Calculated properties

Q: What does DFT (r2SCAN) give for RuScY2 [Imm2]?
A: The mean ε2 over 800–2500 nm (interband only, no Drude term) is 31.

Q: What does DFT (r2SCAN) give for Co4Si5 [P21/m]?
A: The mean ε2 over 800–2500 nm (interband only, no Drude term) is 12.

Q: What does DFT (r2SCAN) give for Sn4AgPd15 [P4/mmm]?
A: The mean ε2 over 800–2500 nm (interband only, no Drude term) is 53.

Q: What does DFT (r2SCAN) give for RuNb2B2 [Immm]?
A: The mean ε2 over 800–2500 nm (interband only, no Drude term) is 47.

Q: What does DFT (r2SCAN) give for Sn4Mg3CaSr2 [P-4m2]?
A: The mean ε2 over 800–2500 nm (interband only, no Drude term) is 9.3.

Q: What does DFT (r2SCAN) give for AlPt2Mg4Ge [P-6m2]?
A: The mean ε2 over 800–2500 nm (interband only, no Drude term) is 17.

Task: estimate the DFT (r2SCAN) result for Rh3Hf5 [P4/mmm].
Answer: mean ε2 over 800–2500 nm (interband only, no Drude term) 36

Q: What does DFT (r2SCAN) give for Sn3InPd12 [P4/mmm]?
A: The mean ε2 over 800–2500 nm (interband only, no Drude term) is 38.